Computed values

## alpha-gallium oxide, substitutional antimony on the gallium site (SbGa), direction-averaged, q = +2, n_def = 1e20 cm⁻³, carrier-phonon scattering not included
PBEsol (partly with r2SCAN force constants) + T-matrix and Boltzmann transport results
remark: the same calculation in r2SCAN missed its lab check on dopants that give free carriers; the defect's scattering is probably a little low
phonon thermal conductivity kph at 300 K for a Casimir length of 20 nm: 5.39 W/m·K
phonon thermal conductivity kph at 300 K for a Casimir length of 100 nm: 8.22 W/m·K
phonon thermal conductivity kph at 300 K for a Casimir length of 1000 nm: 12.0 W/m·K

## isolated system of one neutral sodium atom and one neutral yttrium atom, lowest state found, referenced to the free atoms
scalar-relativistic PBE0 results
remark: not checked against measurements
potential energy of interaction with the atoms 3 Å apart: -0.176 eV